crystal & symmetry & case & theory & remark & static permittivity & measured \\
\hline
tetragonal AgIn$_2$AsS$_2$ & No. 119 & - & SOGGA11 & doubtful & 12 & - \\
orthorhombic ordered Cd$_{0.5}$Zn$_{0.5}$S$_{0.75}$Se$_{0.25}$ & No. 35 & uniaxial strain ε = +1.2% along [010] & r2SCAN & - & 9 & - \\
rhombohedral tricalcium silicate & - & uniaxially strained by +1% along [0001], zero transverse strain & r2SCAN & - & 10 & - \\
hexagonal InGaScP$_3$ & No. 186 & - & r2SCAN & doubtful & 13 & - \\
vacancy-ordered double perovskite Rb2SnCl6 & Fm-3m & +1% uniaxial strain along [001] & r2SCAN & - & 6 & - \\
orthorhombic Be$_2$SbN$_3$ & No. 36 & under 10 GPa pressure & r2SCAN & - & 11 & - \\
cubic KAg$_3$ZrSe$_4$ & No. 215 & - & PBEsol & - & 7 & - \\
cubic barium aluminum tantalate & No. 225 & - & PBEsol & - & 24 & - \\
Li2Ta3Nb3O16 & C2 & - & PBEsol & - & 30 & - \\
trigonal strontium zinc oxide & No. 152 & - & r2SCAN & - & 14 & - \\
orthorhombic KLiO & No. 64 & under +2.25% shear between [100] and [010] & r²SCAN+D3(BJ) & - & 9 & - \\
RbK2LaBr6 & R3 & - & PBEsol & - & 6 & - \\
rhombohedral CsLi$_2$BiBr$_6$ & No. 148 & - & r²SCAN+D4 & - & 9 & - \\
monoclinic ordered BaAl$_{0.5}$In$_{1.5}$Se$_2$Te$_2$ & No. 6 & - & r2SCAN & - & 11 & - \\
tetragonal Li$_3$PTe$_4$ & No. 121 & - & r2SCAN & - & 9 & - \\
trigonal Rb$_2$LiIrBr$_6$ & No. 164 & +2.4% biaxial strain in (11$\bar{2}$0), no Poisson relaxation & PBEsol & - & 9 & - \\
NaCd2InSeS3 & Cm & - & PBEsol & doubtful & 9 & - \\
rhombohedral ordered Ga$_{0.25}$Al$_{0.75}$N & No. 160 & with the lattice vectors of InAl$_3$N$_4$ & r²SCAN+D3(BJ) & - & 9 & - \\
rhombohedral AuRhS$_2$ & No. 166 & - & r2SCAN & - & 13 & - \\
rhombohedral YGaF$_6$ & No. 148 & - & PBEsol & - & 6 & - \\
thortveitite (scandium disilicate) & No. 12 & +1.5% equibiaxial strain in (100) & PBEsol & - & 11 & - \\
tetragonal ordered Mg$_{0.5}$Cd$_{0.5}$SiAs$_2$ & No. 82 & uniaxial strain ε = -2.4% along [110] & PBEsol & doubtful & 14 & - \\
monoclinic InGaAlPAs$_2$ & No. 8 & - & PBEsol & doubtful & 14 & - \\
orthorhombic strontium aluminate & No. 62 & with the lattice vectors of CaAl$_2$O$_4$ & r2SCAN & - & 10 & - \\
Mg2Zn2STe3 & Pmm2 & +3% uniaxial strain along [100] & r2SCAN & - & 10 & - \\
rhombohedral Hf$_3$Ge$_3$N$_8$ & No. 166 & +3% biaxial strain in (11$\bar{2}$0), no Poisson relaxation & r2SCAN & - & 42 & - \\
tetragonal MgAl$_2$Se$_4$ & No. 121 & - & PBEsol & - & 8 & - \\
orthorhombic ordered AlP$_{0.5}$Sb$_{0.5}$ & No. 26 & - & PBEsol & doubtful & 12 & - \\
orthorhombic InGa$_6$P$_7$ & No. 44 & +2.4% equibiaxial strain in (001) & PBEsol & doubtful & 13 & - \\
Li2ZnGeS4 & I-42m & on the lattice of Li2ZnGeSe4 & PBEsol & - & 10 & - \\
cubic strontium hexafluorosilicate & No. 225 & with the lattice vectors of SrTiF$_6$ & r2SCAN & - & 6 & - \\
chalcopyrite zinc germanium phosphide & No. 122 & under +2.25% shear between [100] and [001] & PBEsol & doubtful & 14 & unstrained ZnGeP2 (chalcopyrite, I-42d): static permittivity 11.48 \\